First-principles data

r²SCAN gives InTiTaO6 in P42nm a strength of the strongest infrared line of 4586 km/mol per formula unit, a strength per volume of all the infrared lines of 147.39 km/mol per Å³, a share of the strongest infrared line in the strength of all of 30 % and a highest vibration at Γ, without the longitudinal shift of 836 cm⁻¹.